Simulation summary

DFT-PBE predicts that the point defect Co_Mn (8-fold site) in hexagonal Mn5Si3 (#193) (5% Co doping) has a lattice constant a of 6.886 Å, a lattice constant c of 4.772 Å, a mean distance from the doped site to its 8 nearest neighbours of 2.402 Å and a change in volume per atom of -0.324 %.
DFT-r2SCAN predicts that the neutral point defect v_O (next to 2 Ge and 1 Si) in GeSiO4 (#65) (24-atom supercell) has a mean outward shift of the defect site's first shell of neighbours of -0.074 Å and a largest shift of a host atom of 0.168 Å.
DFT-PBEsol gives Al5N2P2As (R3m) a formation energy of -0.57 eV/atom.
DFT-PBEsol predicts that the neutral point defect v_Ga (site 2 of 5) in Ga5PAs2Sb2 (#8) (30-atom supercell, referenced to the pure elements) has a formation energy of 2.12 eV.
DFT-r2SCAN gives Ag substituting for Bi in KBi2 (Fd-3m) (1 in 16) (remark: doubtful: the k-mesh, or the interpolation on it, may be too coarse) a substitution energy of 0.77 eV.
MACE-MPA-0 (machine-learned potential) predicts that LaNiZn (#189) has a volume of 20.0 Å³/atom.
DFT-PBEsol gives the (010) surface of Mg3NiC4 (Immm) (4.3 Å film) an ionization potential of 4.00 eV.
DFT-PBE predicts that Sr2Pd2In (#15) has a density of states within about 0.4 eV of the Fermi level of 0.475 states/eV per atom.